Simulation summary

Within HSE, the thortveitite-type indium disilicate (010) surface (In-terminated, with 2 O beneath, from the bulk band edges) is found to have an electron affinity (EA) of 3.12 eV.